Simulation summary

Q: What does rev-vdW-DF2//r2SCAN+rVV10 give for the reaction SiMe3(NMe2) → C5H14NSi* + H* (by C-H scission, on the surface's metal atoms; SiMe3(NMe2) = (dimethylamino)trimethylsilane) on Ru(0001)-(2×2)-O (0.25 ML, hcp sites) (1.01 nm² cell) (remark: not checked against measurements)?
A: The reaction energy before product desorption, relative to the separated reactants is -0.67 eV.

Task: estimate the DFT (r2SCAN) result for the Al-Ti complex formed by replacing two Cu atoms with one Al and one Ti in Cu (copper) in Fm-3m (108-site supercell, 3.55 Å apart, on lattice sites 3.57 Å apart, sharing 4 host neighbours).
Answer: change in total relaxation volume on association of the two defects 0.0 Å3, max. displacement of a matrix atom 0.05 Å, Bader charge on Al 1.76 e, shortest Al-Cu interatomic distance 2.54 Å, offset Δr(Al) from the lattice site 0.01 Å and Bader charge on Ti 1.39 e

Task: estimate the r2SCAN+rVV10 result for the ligand transfer F* + Hacac → acac* + HF, which hands acac to a top La atom (originally bonded to 9 F) on LaF3(0001) facet (1.33 nm² cell) (remark: not checked against measurements; other bonds change too; the product has a lower form).
Answer: net reaction energy including product desorption, relative to the separated reactants 0.42 eV and E_des(product) 0.85 eV

Task: estimate the rev-vdW-DF2//r2SCAN+rVV10 result for the reaction SiH4(g) + Cl* → SiH3* + HCl(g) (exchange with a surface group; the two bonds swap partners) at a surface Ge atom next to Si on Cl-covered Si(001)-2×1 (2.36 nm² cell) (remark: not checked against measurements; a higher saddle may lie on the way; other bonds change too; the saddle covers only a later part of the step).
Answer: activation energy with respect to the adsorbed reactant 1.49 eV, TS energy vs. separated reactants 1.36 eV and barrier for the back reaction of the adsorbed products 1.00 eV

Q: What does HSE06 ΔSCF on r2SCAN+rVV10 geometries give for a surface O atom (bonded to Si, and to Zr of the adsorbate; 0.3 Å below the adsorbate-free surface's top heavy atom) beside the adsorbed product of the step O-Zr(NEtMe)3* + H2O → O-Zr(NEtMe)2(OH)* + HNEtMe (earlier: Zr(NEtMe)4 binds at O-H and loses NEtMe as HNEtMe) on hydroxylated α-cristobalite SiO2(101) (single silanols, 4.9 OH/nm²) (coverage 0.61 per nm²) (remark: its lab check passed, but had no case like this; the product may have lower forms)?
A: The EB(O 1s) (adsorbate-free surface E_vac = 0, calibrated to one experimental line) is 536.23 eV and the O 1s relative binding energy (substrate line set to zero) is -1.72 eV.

Task: estimate the DFT (PBEsol) result for Ru on Al's site in zinc-blende AlAs in F-43m (charge +1).
Answer: Ru–As interatomic distance (4 closest As neighbours) 2.37 Å and k_stretch(Ru–As) for the 4 nearest As atoms 9.2 eV/Å²

Q: What does RPBE//rev-vdW-DF2 give for SiHI2 adsorbed on Si-terminated NbSi2(10-12) precovered with 6.5 Br per nm² (1.53 nm² cell) (remark: the same calculation in rev-vdW-DF2 missed its lab check on clean surfaces; the surface itself rearranges; the layer rearranges into a higher form than its reference, and a lower one may exist; an adsorbed state may be short-lived)?
A: The change in adsorption energy relative to the clean surface (positive = weaker binding) is 1.71 eV.

Task: estimate the HSE06-D3(BJ)//r2SCAN+rVV10 result for the reaction Br* + H* → HBr(g) (recombinative desorption) at two neighbouring atoms of a step's edge (C-Br and C-H) on 4H-SiC(0001) with bilayer-height steps and H termination away from the reaction site (2.62 nm² cell) (remark: not checked against measurements).
Answer: reaction energy to the separated products 3.42 eV